{"formula": "a-InGaZnO4 obtained at a quenching rate of 3 K ps⁻¹", "case": "O atom (bonded to 3 Ga at 1.83 to 2.29 Å), pristine structure from quench run 1", "xc": "DFT (r2SCAN)", "remark": "such values missed their lab check; a learned potential made the glass; the sign means little, as η is near 1", "¹⁷O quadrupolar coupling constant C_Q [MHz]": 4.54, "asymmetry parameter η of the electric field gradient tensor": 0.96}